Within hybrid DFT (HSE06), the (110) surface of Al2SbBi (space group I-42d) (17.7 Å film) is found to have a calculated band gap of 1.0 eV.